{"formula": "RuTi", "sg": "Pm-3m", "case": "one H atom captured by the Ti monovacancy", "xc": "r2SCAN+rVV10 on rescaled r2SCAN geometries", "remark": "not checked against measurements; it has a very soft mode at the vacancy, so its vibrations are rough", "base-10 logarithm of the number of vacancies per host atom needed to bind half of the hydrogen atoms at 100 °C": -14.5, "base-10 logarithm of the number of vacancies per host atom needed to bind half of the hydrogen atoms at 400 °C": -8.3, "base-10 logarithm of the number of vacancies per host atom needed to bind half of the hydrogen atoms at 800 °C": -5.5}
{"formula": "hydroxylated monoclinic ZrO2(-111) with 4.5 bridging OH nm⁻²", "case": "trimethoxy(propyl)silane adsorbed, 1.33 nm² periodic slab model", "xc": "HSE06-D3(BJ)//r2SCAN+rVV10", "remark": "not checked against measurements; includes a rearrangement of the surface", "molecular adsorption energy (negative if bound) [eV]": -2.48}
{"formula": "In-Ga-Zn oxide (amorphous, 4:2:3 metal atomic ratio)", "case": "Zn atom (neighbours O at 1.98, 2.01, 2.03 and 2.05 Å; nearest metal Zn at 3.14 Å; 2.38 Å from the defect) at interstitial H (charge +1; as a hydroxyl; nearest metals Zn at 2.3 Å, Zn at 2.4 Å, Zn at 2.4 Å, In at 2.5 Å and Ga at 3.0 Å)", "xc": "r2SCAN meta-GGA", "remark": "not checked against measurements; a learned potential made the glass; without the cell's charged background, about 0.2 eV higher per unit of positive charge; with the core hole its sign may differ", "initial-state Zn 1s core-level shift (CLS) from the mean Zn binding energy in the defect-free film [eV]": 0.67, "ΔE_B(Zn 1s, initial state) with respect to the same site in the defect-free cell [eV]": 0.38}
{"formula": "gas-phase ion-pair formation e⁻ + AcOEt → CH3CH2OCO⁺ + CH3⁻ + e⁻", "case": "parent molecule: ethyl acetate", "xc": "r2SCAN-D4//ωB97X-D3(BJ)", "remark": "not checked against measurements", "thermodynamic threshold energy at 0 K [eV]": 10.88}
{"formula": "amorphous In-Ga-Zn oxide (In:Ga:Zn = 1:4:1)", "case": "O atom (bonded to 1 In and 2 Ga; to 1 In and 3 Ga without the defect; 3.14 Å from the defect) at interstitial H (charge -1; as a hydroxyl; nearest metals Ga at 2.4 Å, Ga at 2.5 Å, Ga at 2.9 Å, In at 3.1 Å and Ga at 3.3 Å)", "xc": "r2SCAN meta-GGA", "remark": "such values missed their lab check; a learned potential made the glass; metals trap two of the electrons, and in HSE06 such forms are almost never as stable as charge +1; the sign means little, as η is near 1", "¹⁷O NMR quadrupolar coupling parameter C_Q [MHz]": 4.01, "asymmetry parameter of the nuclear quadrupole interaction": 0.90}
{"formula": "isolated system of one neutral cobalt atom and one neutral zirconium atom", "case": "lowest-energy electronic solution found, vs. two non-interacting atoms", "xc": "scalar-relativistic CCSD(T)", "remark": "not checked against measurements; less sure, as one determinant describes the pair poorly", "potential energy of interaction with the atoms 1 Å apart [eV]": 96.80, "potential energy of interaction with the atoms 1.1 Å apart [eV]": 56.42, "potential energy of interaction with the atoms 1.2 Å apart [eV]": 32.08, "potential energy of interaction with the atoms 1.8 Å apart [eV]": -1.795}
{"formula": "an intermediate of the gas-phase ligand exchange Pt(CH3)2(cod) + Si2H6 → PtH(CH3)(cod) + CH3SiH2SiH3", "case": "singlet, whose only reacting bonds are the old Pt-C and the new Pt-H; cod: 1,5-cyclooctadiene", "xc": "ωB97M-V//ωB97X-D3(BJ)", "remark": "not checked against measurements", "ΔH(298 K) relative to separated reactants [kJ/mol]": -4.2}
{"formula": "w-Al0.75Sc0.25N with 12.5% Ge and 4.17% compensating vacancies on the cation sublattice", "case": "zero stress, one Al28Sc12Ge6N48 special quasirandom structure (SQS), single-domain", "xc": "HSE06 hybrid DFT", "remark": "not checked against measurements", "e33 [C m⁻²]": 2.23, "e31 [C m⁻²]": -0.46, "e15 [C m⁻²]": -0.26, "effective thin-film piezoelectric coefficient e31,f [C m⁻²]": -1.47}
{"formula": "substitutional hydrogen on an oxygen site, H_O, in amorphous indium gallium zinc oxide (In:Ga:Zn = 1:1:4)", "case": "H attached to both Zn (1.57 Å) and In (2.02 Å), 2.36 Å from the closest O, charge state q = -1", "xc": "r2SCAN meta-GGA", "remark": "a learned potential made the glass; this method's wavenumbers just missed their lab check", "highest harmonic wavenumber of H [cm-1]": 1786, "net charge on H by Bader partitioning [e]": -0.43}
{"formula": "amorphous WO3 with 4.1 OH/nm² (model of the native oxide on W)", "case": "reaction BuSH → SBu* + H* (by S-H scission; BuSH = butanethiol), 1.46 nm² periodic slab model", "xc": "r2SCAN+rVV10", "remark": "one patch of a glass that a learned potential made", "q_B(reacting O, TS) from Bader charge analysis [e]": -1.18, "q_B(reacting W, TS) from Bader charge analysis [e]": 2.86, "q_B(reacting S, TS) from Bader charge analysis [e]": -0.34, "q_B(reacting H, TS) from Bader charge analysis [e]": 0.43}
{"formula": "C segregated at the Σ9 (114)[1-10] symmetric tilt grain boundary in fcc Ir", "case": "one segregated atom for every 1.25 nm² of boundary", "xc": "DFT (PBEsol)", "remark": "only its sign in r2SCAN was checked against measurements; the parted cell's thin grains changed as it relaxed", "Rice-Wang change in work of separation per solute atom, solute at its most stable site on either fracture surface (negative if embrittling) [eV]": -0.92}
{"formula": "clean (110) surface of tungsten", "case": "reaction Mo(NtBu)2(NMe2)2 → Mo(NtBu)2(NMe2)* + NMe2* (Mo(NtBu)2(NMe2)2 = bis(tert-butylimido)bis(dimethylamido)molybdenum) at a full inhibitor layer of (dimethylamino)trimethylsilane (bound by SiMe3(NMe2) → SiC5H14N* + ½ H2; 2.0 per nm²), less one molecule per cell,, 1.48 nm² supercell, gas pressure 10 Pa", "xc": "transition-state theory on optB88-vdW//r2SCAN+rVV10", "remark": "not checked against measurements; an unconfirmed saddle; the inhibitors move aside, over an unknown barrier; the product can fall back, so it assumes a further step that takes 1 s; with estimated vibrations", "log10 of the site-normalised net rate (s⁻¹) at 150 °C, parallel reactions not considered": 0.5, "log10 of the site-normalised net rate (s⁻¹) at 250 °C, parallel reactions not considered": 0.4, "log10 of the site-normalised net rate (s⁻¹) at 350 °C, parallel reactions not considered": 0.4}
{"formula": "rutile cell of 8 TiO2 formula units in which 1 Al and 1 Ta occupy Ti sites", "case": "fully strained single-domain (101) epilayer on RuO2, lowest-energy configuration sampled, SG P1, axes as in ideal rutile, at 0 K and constant strain", "xc": "r2SCAN+rVV10 with PBEsol's Born charges and ε∞", "remark": "this method missed its lab check; for one orientation of the dopants; undoped rutile TiO2 comes out much too soft", "lowest eigenvalue of ε(0)": 71.2, "second-largest eigenvalue of the total (electronic + ionic) dielectric tensor": 84.5, "largest principal static dielectric constant": 148}
{"formula": "non-crystalline HfO2 with 6.7 surface OH groups per square nanometer", "case": "reaction [C4H9O3P]H* + HfCp(NMe2)3 → [C4H9O3P]Hf(C5H5)(NMe2)2* + HNMe2 (HfCp(NMe2)3 = (cyclopentadienyl)tris(dimethylamido)hafnium) at a full inhibitor layer of butylphosphonic acid (bound by BuPO3H2 + OH* → PC4H10O3* + H2O; 3.3 per nm²), less one molecule per cell,, 1.19 nm² periodic slab model", "xc": "rev-vdW-DF2//r2SCAN+rVV10", "remark": "not checked against measurements; one patch of a glass that a learned potential made", "reaction energy to the adsorbed products, relative to the separated reactants [eV]": -0.96, "energy of the separated products relative to the separated reactants [eV]": -0.98}
{"formula": "Ti2N", "sg": "P42/mnm", "case": "vacancy-assisted Mn migration, Ti-substitutional, in a pair with V_Ti, rich limits at Δμ_i = 0 or zero vacancy formation energy, whichever is reached first, without other compounds", "xc": "PBEsol on r2SCAN geometries", "remark": "the same calculation in r2SCAN missed its lab check; diffusion in real samples may be far faster", "diffusion activation energy at the equilibrium vacancy concentration under Ti-rich conditions [eV]": 6.06, "diffusion activation energy at the equilibrium vacancy concentration under N-rich conditions [eV]": 3.86}
{"formula": "amorphous Si3N4 with 4.3 NH2 and 4.3 NH per nm²", "case": "reaction WF6 → WF5* + F* (opening one of the surface's Si-N bonds), 1.16 nm² cell", "xc": "r2SCAN+rVV10", "remark": "this method missed its lab check on barriers; a higher saddle may lie on the way; an unconfirmed saddle; its edge-sharing tetrahedra may be unusually reactive; one patch of a glass that a learned potential made; the slab has a lower form", "E_TS relative to the separated reactants [eV]": -0.54}
{"formula": "AlN in the flat-layer P6_3/mmc-type hexagonal structure (planarity imposed), 33.3% of cation sites occupied by Sc", "case": "ε_xx = ε_yy = -2% referred to the wurtzite phase's (0001) plane, one SQS realization, Al32Sc16N48", "xc": "DFT (PBEsol)", "remark": "not checked against measurements", "film energy relative to the wurtzite-type film [meV per formula unit]": 330.1}
{"formula": "bare Si(100), with buckled dimers (p(2×2))", "case": "Ti atom (in Br3Ti; bonded to 3 Br, and to 4 Si of the surface) of reacted TiBr4 (split into Br3Ti (on Si) and Br (on Si)), coverage 0.85 per nm²", "xc": "r2SCAN ΔSCF on r2SCAN+rVV10 geometries", "remark": "not checked against measurements; other products may be lower; less sure for a transition metal in a compound", "Ti 2p3/2 XPS shift due to initial-state effects, relative to Ti with 4 bonded Br neighbors in TiBr4 vapor [eV]": -0.40}
{"formula": "isolated system of one neutral potassium atom and one neutral gallium atom", "case": "head-on approach along the lowest potential curve found, at the stated c.m. energy", "xc": "scalar-relativistic r2SCAN", "remark": "not checked against measurements", "minimum interatomic separation R_min in a collision at 1000 eV [Å]": 0.518, "minimum interatomic separation R_min in a collision at 3000 eV [Å]": 0.3469}
{"formula": "rock salt GaN with Zn on 6.25% of the cation sites and Mo on 2.08% of the cation sites", "case": "stress-free, one quasi-random Ga44Zn3MoN48 cell", "xc": "HSE06 on r2SCAN+rVV10 geometries", "remark": "not checked against measurements", "valence band top measured from that of the wurtzite phase, using anion alignment [eV]": -0.09, "LUMO level relative to the wurtzite phase's LUMO, aligned at the anions [eV]": -0.03}
{"formula": "the aqueous equilibrium [Ga(H2O)6]³⁺ + NCS⁻ ⇌ [Ga(NCS)(H2O)5]²⁺ + H2O", "case": "ligand, in any protonation state: thiocyanate", "xc": "ωB97M-V/SMD//B3LYP-D4 with 12 explicit outer waters", "remark": "this method missed its lab check; the method's mean absolute error on like measurements is 1.8 log units", "common logarithm of the equilibrium binding constant at 25 °C": -2.9, "standard Gibbs energy of reaction (Δ_rG°) at 25 °C [kJ/mol]": 16.3}
{"formula": "isolated slab with 6 metal-atom layers built from bulk P42/nmc HfO2 in the (101) orientation", "case": "bare slab with 2 Y replacing Hf in the second cation layer and 1 oxygen vacancy per 45 Å² in-plane cell, indices in the 3.6 × 3.6 × 5.2 Å basis", "xc": "r2SCAN+rVV10", "remark": "not checked against measurements; the doped film is only metastable", "energy of solution of cubic bixbyite Y2O3 with formation of monoclinic HfO2 [eV per Y]": -0.666, "change in the vacuum level difference across the slab relative to the undoped slab (surface closer to the dopants minus surface farther away) [eV]": -1.14}
{"formula": "aqueous reaction Si(OH)2NH(SiH2NH)3 (ring cluster model of silicon nitride) + H3O⁺ with acid hydrolysis of the Si–N bond at Si(OH)2-NH", "case": "with 3 extra explicit water molecules and 1 M etchant, via an associative route other than the lowest route identified", "xc": "PBE0-D3(BJ)/SMD//B3LYP-D4", "remark": "this method missed its lab check; ωB97M-V's Si-N barriers are far below those from measured etch rates", "Gibbs energy of activation at 25 °C taken as the largest increase from the reactants or any preceding minimum [kJ/mol]": 57.7}
{"formula": "F/Cu(110) with 2.8 F atoms nm⁻² adsorbed on the originally clean surface", "case": "reaction 1/2 F2(g) → F(surface), in-plane supercell area: 0.72 nm2", "xc": "rev-vdW-DF2//r2SCAN+rVV10", "remark": "r2SCAN+rVV10 missed its lab check", "avg. reaction energy, zero to current coverage [eV]": -3.14, "coverage-averaged reaction energy, 1.4 nm⁻² → this coverage [eV]": -3.13}